Calculated properties

Formula; System; Method; Remark; Result
Hf0.5Zr0.5O2:Te (12.5 cat%) in the monoclinic P21/c phase; zero pressure, one Hf14Zr14Te4O64 SQS; DFT-HSE06; -; "εr^S (static, mean) 22.5; smallest principal static relative permittivity, strain-clamped 18.1; intermediate principal value of the clamped static dielectric tensor 22.5; highest principal static relative permittivity at constant strain 27.0"
rutile TiO2 codoped with 4 Al_Ti and 4 Sb_Ti per 8 f.u.; lowest arrangement found, stress-free, space group P-421m, the ideal rutile cell's axes a ≤ b, single domain at 0 K and fixed strain; DFT (LDA); "the same calculation in r2SCAN+rVV10 missed its lab check; undoped rutile TiO2 comes out much too soft"; "⟨εs⟩ 10.9; static dielectric tensor component εaa 11.7; total (electronic + ionic) dielectric constant along b 11.7; static dielectric constant along c 9.32"
tetragonal polymorph of ZrO2 (P42/nmc) with silicon replacing 18.8% of the host cations; zero pressure, one Zr26Si6O64 SQS; r²SCAN+rVV10; "this method missed its lab check; the tetragonal cell is distorted, and is tetragonal only on average"; "εr^S (static, mean) 25.3; smallest principal static relative permittivity, strain-clamped 19.5; intermediate principal value of the clamped static dielectric tensor 24.2; highest principal static relative permittivity at constant strain 32.1"
polar orthorhombic Hf0.5Zr0.5O2 (space group Pca2_1) with 12.5% of the cations replaced by Y and 12.5% by Ta; zero pressure, one Hf12Zr12Y4Ta4O64 SQS; DFT (LDA); -; "εr^S (static, mean) 23.7; εaa(0) at fixed strain, a being the long axis 21.0; low-frequency dielectric constant along [010], clamped cell 26.2; static dielectric constant parallel to the polarization axis c at constant strain 24.0"
polar orthorhombic ZrO2 with Ce substituting for 12.5% of the cations; (111) layer biaxially strained by 0%, one Zr28Ce4O64 quasirandom cell, no configurational averaging; DFT (LDA); not checked against measurements; "εr^S (static, mean) 27.9; static dielectric constant perpendicular to the film plane at constant strain 27.6; average ion-clamped dielectric constant ε∞ 5.81; εaa(0) at fixed strain, a being the long axis 23.3; low-frequency dielectric constant along [010], clamped cell 29.0; static dielectric constant parallel to the polarization axis c at constant strain 31.4"
polar orthorhombic ZrO2 (space group Pca2_1) with 3.12% of the cations replaced by Ba and 6.25% by Nb; zero pressure, one Zr29Nb2BaO64 SQS; DFT-HSE06; -; "εr^S (static, mean) 27.7; εaa(0) at fixed strain, a being the long axis 22.8; low-frequency dielectric constant along [010], clamped cell 30.8; static dielectric constant parallel to the polarization axis c at constant strain 29.5"
Hf0.5Zr0.5O2 with the monoclinic P21/c crystal structure; in-plane lattice fixed to the polar phase's (001) plane at -2% biaxial strain, most stable orientation of this phase, one Hf16Zr16O64 special quasirandom structure; DFT-r2SCAN; not checked against measurements; "εr^S (static, mean) 18.0; out-of-plane static permittivity at fixed strain, long axis along the film normal and twofold axis in plane 15.4; average ion-clamped dielectric constant ε∞ 4.73; smallest principal static relative permittivity, strain-clamped 15.0; intermediate principal value of the clamped static dielectric tensor 19.0; highest principal static relative permittivity at constant strain 19.9"
rutile TiO2 with 2 La_Ti and 1 V_O per 8-f.u. cell; (110) film, 0% biaxial misfit strain, most stable of the configurations tested, P1 phase, ideal rutile frame with a ≤ b, mechanically clamped single domain at 0 K; DFT-PBEsol; "the same calculation in r2SCAN+rVV10 missed its lab check; the rutile cell is partly reconstructed; for one orientation of the dopants; undoped rutile TiO2 comes out much too soft"; "⟨εs⟩ 27.2; out-of-plane static dielectric constant 13.9; static dielectric tensor component εaa 23.6; total (electronic + ionic) dielectric constant along b 24.3; static dielectric constant along c 33.7"
perovskite-phase SrTiO3 with Ba occupying 1 of the Sr sites in 4 formula units; (110) film clamped to the lattice of SrRuO3, space group Pm, pseudocubic axes a ≤ b, single domain at 0 K and fixed strain; r²SCAN+rVV10 with PBEsol's Born charges and ε∞; "this method missed its lab check; functionals disagree over twofold along one direction; functionals give different space groups; for one orientation of the dopants; the cell is polar, so this may be a frozen ferroelectric's response; omits the quantum motion that keeps real SrTiO3 non-polar"; "⟨εs⟩ 305; out-of-plane static dielectric constant 125; static dielectric tensor component εaa 152; total (electronic + ionic) dielectric constant along b 152; static dielectric constant along c 610"
(Nd, F) co-doped anatase TiO2 (1 Nd_Ti + 1 F_O in 8 f.u.); most stable configuration found, fully relaxed cell, monoclinic Cm, parent anatase axes with a ≤ b, monodomain, constant strain, T = 0 K; DFT (LDA); "the same calculation in r2SCAN+rVV10 missed its lab check; a very soft mode makes the permittivity uncertain along one axis; functionals disagree over twofold along one direction; the cell is polar, so this may be a frozen ferroelectric's response"; "⟨εs⟩ 45.5; static dielectric tensor component εaa 31.8; total (electronic + ionic) dielectric constant along b 80.5; static dielectric constant along c 24.4"
tetragonal (P42/nmc) HfO2 with Ca on 6.25% of the cation sites and compensating vacancies on 3.12% of the O sites; clamped to the polar phase's (111) plane at 0% biaxial strain, in its own lowest orientation, one quasi-random Hf30Ca2O62 cell; DFT-PBEsol; "the same calculation in r2SCAN+rVV10 missed its lab check; the tetragonal cell is distorted, and is tetragonal only on average"; "εr^S (static, mean) 29.0; clamped out-of-plane static dielectric constant, with the fourfold axis tilted about 55° from the normal 29.0; smallest principal static relative permittivity, strain-clamped 24.4; intermediate principal value of the clamped static dielectric tensor 29.3; highest principal static relative permittivity at constant strain 33.2"
gallium-doped Hf0.5Zr0.5O2 in the polar Pca2_1 phase, Ga on 6.25% of cation sites with compensating V_O on 1.56% of O sites; (001) layer biaxially strained by 0%, one Hf15Zr15Ga2O63 quasirandom cell, no configurational averaging; DFT-PBEsol; not checked against measurements; "εr^S (static, mean) 25.7; static dielectric constant perpendicular to the film plane at constant strain 28.9; average ion-clamped dielectric constant ε∞ 5.26; εaa(0) at fixed strain, a being the long axis 21.5; low-frequency dielectric constant along [010], clamped cell 26.9; static dielectric constant parallel to the polarization axis c at constant strain 28.9"